First-principles data

- Ga₂N₃ScZr₆ (space group C2/m): DFT-PBEsol volume 16 Å³/atom
- Au₂Br₄CsRb₅ (space group C2/m), (001) plane strained biaxially by -0.5%: r2SCAN+D4 static dielectric constant 5